compound; symmetry; system; method; remark; result
amorphous InGaZnO4; -; "Ga atom (bonded to 4 O; 2.59 Å from the defect) at interstitial H (charge +1; as a hydroxyl; nearest metals Ga at 2.3 Å, In at 2.6 Å, Ga at 2.6 Å, Zn at 2.7 Å and Ga at 2.9 Å)"; LAK on r²SCAN geometries; "such values missed their lab check; a learned potential made the glass"; C_Q(⁷¹Ga) 20.3 MHz
clean (111) surface of copper; -; inhibitor layer of tris(dimethylamino)(methyl)silane (bound by SiMe(NMe2)3 → SiC7H20N3* + ½ H2), surface cell area 1.48 nm², 0.7 molecules nm⁻²; r²SCAN+rVV10; this layer may not form; "mean interatomic distance of the C-Cu bonds to the surface 2.22 Å; mean interatomic distance of the N-Cu bonds to the surface 2.20 Å; mean Bader charge summed over the atoms of a molecule's largest adsorbed fragment -0.23 e; dipole moment change per cell with respect to the uninhibited surface (positive end outward = positive) 1.10 e Å"
hydrogen loss from adsorbed SiH3N(CH3)2 (SiH3N(CH3)2* → SiH2N(CH3)2* + H*) on the Si/Ti-terminated C54-TiSi2(131) slab with bulk axes a < b < c; -; -; rev-vdW-DF2; this method missed its lab check; "activation barrier relative to the adsorbed reactant 0.00 eV; apparent activation energy relative to the gas-phase reactant -1.84 eV"
monoclinic HfO2; P21/c; Co on Hf's site, charge +1, spin 1, about C1 symmetry, nucleus: Hf with 7 O at 2.03 to 2.37 Å, 4.1 Å from the atom with the most spin; HSE06 hybrid DFT; "hardly checked against measurements for such a metal; a lower, rearranged state exists; the ground state is unsure; the isotropic part lacks core polarization"; "smallest-magnitude principal value of the ¹⁷⁷Hf hyperfine tensor -5.27 MHz; intermediate-magnitude principal value of the ¹⁷⁷Hf hyperfine tensor -5.57 MHz; ¹⁷⁷Hf principal hyperfine coupling constant (largest in magnitude) -6.51 MHz"
gaseous trichloro(methyl)silane (SiMeCl3); -; "Cl atom (bonded to Si; one of 3 alike), isolated molecule"; r²SCAN+rVV10; -; Cl–Si bond length 2.04 Å
monoclinic Ru4Al13; C2/m; -; rev-vdW-DF2; -; ΔHf(298 K), harmonic approximation -0.503 eV per atom
vacant O site in amorphous In–Ga–Zn oxide (In:Ga:Zn = 1:3:2); -; avg. over sites; HSE06 hybrid DFT; "a learned potential made the glass; not checked against measurements; the RPA puts such levels lower in energy"; "(2+/0) thermodynamic transition level below the conduction band edge 0.30 eV; energy of the conduction band minimum relative to the (+2/0) transition level, after any downhill hop at each charge 0.15 eV; (+2/0) level depth below EC, both charge states fixed at one site 0.39 eV"
the gas-phase dissociation TaOI2 → TaI2 + O; -; -; B2GP-PLYP-D3(BJ)//ωB97X-D3(BJ); "not checked against measurements; a ground state's spin is unsure"; bond dissociation energy (BDE) at 0 K 8.34 eV